First-principles data

1. reaction of Ti(NH<sub>2</sub>)<sub>3</sub>Br with NH<sub>3</sub> to form Ti(NH<sub>2</sub>)<sub>4</sub> and HBr in the gas phase: PW6B95-D3(BJ)//ωB97X-D3(BJ) (remark: the same calculation in ωB97M-V missed its lab check on transition metals' reaction enthalpies) ΔH of reaction at 298 K 106.5 kJ/mol
2. bimolecular gas-phase exchange VCl<sub>4</sub> + Zn(C<sub>2</sub>H<sub>5</sub>)<sub>2</sub> → V(C<sub>2</sub>H<sub>5</sub>)Cl<sub>3</sub> + Zn(C<sub>2</sub>H<sub>5</sub>)Cl: PW6B95-D3(BJ)//ωB97X-D3(BJ) (remark: not checked against measurements) ΔH of reaction at 298 K -59.1 kJ/mol